## MgZnSe2 [P3m1]
GGA-PBE results
B0: 50 GPa

## Ge3C [P-4m2]
GGA-PBEsol results
B0: 101 GPa

## (0001) β-Ge3N4 surface [P6_3/m], 4.7-Å-thick slab
PBE0@PBE results
electron affinity: 5.34 eV

## hafnium tantalum oxide HfTa2O6 [I4/mmm]
MACE-MPA-0 (machine-learned potential) results
enthalpy of formation: -2.90 eV atom⁻¹